First-principles data

## CoPTa4 (space group P4/mcc)
DFT-r2SCAN results
Ta-projected mean phonon frequency: 131 cm^-1
Co-projected mean phonon frequency: 248 cm^-1
P-projected mean phonon frequency: 317 cm^-1

## La2ScSe6Y (space group P21/c)
r²SCAN+rVV10 results
La-projected mean phonon frequency: 98 cm^-1
Y-projected mean phonon frequency: 152 cm^-1
Sc-projected mean phonon frequency: 205 cm^-1
Se-projected mean phonon frequency: 132 cm^-1

## BiGa2O8Ru (space group Cmmm)
DFT-r2SCAN results
Bi-projected mean phonon frequency: 151 cm^-1
Ga-projected mean phonon frequency: 212 cm^-1
Ru-projected mean phonon frequency: 284 cm^-1
O-projected mean phonon frequency: 453 cm^-1

## Ag2F8Zn (space group P21/c)
DFT-r2SCAN results
Ag-projected mean phonon frequency: 198 cm^-1
Zn-projected mean phonon frequency: 183 cm^-1
F-projected mean phonon frequency: 295 cm^-1

## BaLaSi4N7 (space group P63mc)
DFT-r2SCAN results
Ba-projected mean phonon frequency: 102 cm^-1
La-projected mean phonon frequency: 143 cm^-1
Si-projected mean phonon frequency: 494 cm^-1
N-projected mean phonon frequency: 576 cm^-1

## GeSc5Te4 (space group I4/m)
DFT-r2SCAN results
Sc-projected mean phonon frequency: 168 cm^-1
Ge-projected mean phonon frequency: 166 cm^-1
Te-projected mean phonon frequency: 109 cm^-1

## C2H2CaO4 (space group P43212)
r²SCAN+rVV10 results
Ca-projected mean phonon frequency: 209 cm^-1
H-projected mean phonon frequency: 1623 cm^-1
C-projected mean phonon frequency: 915 cm^-1
O-projected mean phonon frequency: 447 cm^-1

## AlCrO3 (space group R-3)
r²SCAN+U results
Al-projected mean phonon frequency: 421 cm^-1
Cr-projected mean phonon frequency: 329 cm^-1
O-projected mean phonon frequency: 521 cm^-1

## SnIrSe (space group P21/c)
DFT-r2SCAN results
Sn-projected mean phonon frequency: 148 cm^-1
Ir-projected mean phonon frequency: 142 cm^-1
Se-projected mean phonon frequency: 196 cm^-1

## TaFeB (space group P-62m)
DFT-r2SCAN results
Ta-projected mean phonon frequency: 161 cm^-1
Fe-projected mean phonon frequency: 262 cm^-1
B-projected mean phonon frequency: 536 cm^-1

## C4H13NO6P2Zn (space group P-1)
r²SCAN+rVV10 results
N-projected mean phonon frequency: 615 cm^-1
H-projected mean phonon frequency: 1684 cm^-1
Zn-projected mean phonon frequency: 186 cm^-1
C-projected mean phonon frequency: 799 cm^-1
P-projected mean phonon frequency: 609 cm^-1
O-projected mean phonon frequency: 487 cm^-1

## RhSSn (space group P21/c)
DFT-r2SCAN results
Rh-projected mean phonon frequency: 183 cm^-1
Sn-projected mean phonon frequency: 138 cm^-1
S-projected mean phonon frequency: 292 cm^-1